First-principles data

Within DFT-PBEsol, the (110) chalcopyrite ZnGeP2 surface in I-42d (5.8 Å film) is found to have an average distance from each atom to its closest neighbor of 2.300 angstrom, an extent of the slab's atomic coordinates along the surface normal of 4.444 angstrom and a shortest interatomic distance d_min of 2.232 angstrom. Within DFT-PBE, the (110) tetragonal WGe2 surface in I4/mmm (11.7 Å film) is found to have a surface energy σ of 1.62 J/m². Ni_As (q = 0) in nickeline (NiAs) in P63/mmc (32-atom cell, As-rich) was studied in DFT-PBE (remark: doubtful: it includes the strain energy of another functional's geometry), where its defect formation energy equals 1.43 eV. the (010) orthorhombic ZnGeN2 surface in Pna21 (13.0 Å film) was studied in DFT-PBE, where its average distance from each atom to its closest neighbor equals 1.891 angstrom, its extent of the slab's atomic coordinates along the surface normal equals 11.74 angstrom and its shortest interatomic distance d_min equals 1.774 angstrom. Within DFT-PBEsol, a slab model of the (010) surface of Sn2GeSi (about 8 Å thick (on the ordered crystal's own axes), with Pb for the outermost Ge) is found to have an E_vac − E_F of 4.09 eV. Within PET-OMat-S (machine-learned potential), Ga5AlN6 in R3 is found to have a bulk modulus B of 172 GPa. V_Al (q = 0) in AlN (under +2.4% of biaxial strain in the (0001) plane, 48-atom cell, N-rich) was studied in DFT-r2SCAN (remark: doubtful: it includes the strain energy of another functional's geometry), where its defect formation energy equals 6.10 eV. Within DFT-r2SCAN, the (001) surface plane of baddeleyite (ZrO2) (10.3 Å film) is found to have an ionization energy of 7.33 eV.